## TaPtCu (Imm2)
DFT (r2SCAN) results
volume: 14.8 Å³ per atom

## Cs2Pb2O3 (I213)
hybrid DFT (HSE06) results
theoretical least direct gap: 2.46 eV